According to r²SCAN + harmonic transition-state theory, an As dangling bond (backed by two Ga and one Al) near the interface of Al2O3 on As-terminated GaAs(001) (1.0 Å into the GaAs from interface 2, the lower As-terminated (001) face of GaAs against Al2O3, total charge 0, reaction: As• + NH3 → As-NH2 + H) (remark: one path at one site in one model; the released atom ends up bonded, not free; only H's modes are counted, with one too many at the saddle; no tunnelling; not checked against measurements) has a k$_H$/k$_D$ for the forward reaction at 125 °C of 3.2, a k$_H$/k$_D$ for the forward reaction at 400 °C of 1.8, a k$_r$,H/k$_r$,D at 125 °C of 1.4 and a k$_r$,H/k$_r$,D at 400 °C of 1.2.
At the r²SCAN + harmonic transition-state theory level, a regular Ga-O bond near the interface of Al$_2$O$_3$ on Al$_{0.25}$Ga$_{0.75}$N(0001) (0.1 Å into the amorphous Al2O3 from interface 1, the Ga face, (0001), of Al0.25Ga0.75N against Al2O3, total charge 0, reaction: Ga-O + H2 → Ga-H + H-O) (remark: one path at one site in one model; only H's modes are counted; no tunnelling; not checked against measurements) shows a k$_H$/k$_D$ for the forward reaction at 125 °C of 1.3, a k$_H$/k$_D$ for the forward reaction at 400 °C of 1.4, a k$_r$,H/k$_r$,D at 125 °C of 1.3 and a k$_r$,H/k$_r$,D at 400 °C of 1.4.
According to r²SCAN + harmonic transition-state theory, a threefold-coordinated N with a dangling bond (bonded to three Ga) near SiO$_2$/GaN interfaces on polar GaN faces (0.9 Å into the GaN from interface 2, the N face, (000-1), of GaN against SiO2, total charge 0, reaction: N-H → bare N + H on a nearby anion) (remark: one path at one site in one model; only H's modes are counted, with one too many at the saddle; no tunnelling; not checked against measurements) has a k$_H$/k$_D$ for the forward reaction at 125 °C of 2.5 and a k$_H$/k$_D$ for the forward reaction at 400 °C of 1.6.
At the r²SCAN + harmonic transition-state theory level, V_O near the interfaces of SiO$_2$ on the two polar faces of 4H-SiC (5.2 Å into the amorphous SiO2 from interface 1, the Si face, (0001), of 4H-SiC against SiO2, total charge +1, reaction: Si-H-Si → Si-Si + H on a nearby anion) (remark: one path at one site in one model; only H's modes are counted; no tunnelling; not checked against measurements) shows a k$_H$/k$_D$ for the forward reaction at 125 °C of 1.7 and a k$_H$/k$_D$ for the forward reaction at 400 °C of 1.5.
According to r²SCAN + harmonic transition-state theory, oxygen vacancy near the a-HfO$_2$/a-SiO$_2$ interface (2.0 Å into the amorphous HfO2 from interface 2, total charge +1, reaction: H in the O vacancy → the vacancy + H on a nearby anion) (remark: one path at one site in one model; only H's modes are counted; no tunnelling; not checked against measurements) has a k$_H$/k$_D$ for the forward reaction at 125 °C of 1.3, a k$_H$/k$_D$ for the forward reaction at 400 °C of 1.4, a k$_r$,H/k$_r$,D at 125 °C of 3.0 and a k$_r$,H/k$_r$,D at 400 °C of 2.1.